Simulation summary

ordered CuS₀.₅Te₀.₅ (Cm), on the lattice of Mn2STe by optB88-vdW -> DOS within ~0.4 eV of EF 0.885 states/eV per atom
NaCdSb (P4/nmm) by PBEsol -> bulk modulus B 31 GPa
CdNTe3 (C2/m) by PBE+D3(BJ) -> enthalpy of formation 0.40 eV atom⁻¹
W2Se3Te (P21/m) by PET-OMat-S+D3(BJ) (machine-learned potential) -> enthalpy of formation -0.42 eV atom⁻¹